Simulation summary

| Compound | Symmetry | Functional | Colour CIELAB (L*) | Colour CIELAB (a*) | Colour CIELAB (b*) | Colour CIELAB (C*) |
|---|---|---|---|---|---|---|
| Ca₂ZnAl | Fm3̄m | r²SCAN | 79 | -5 | -8 | 10 |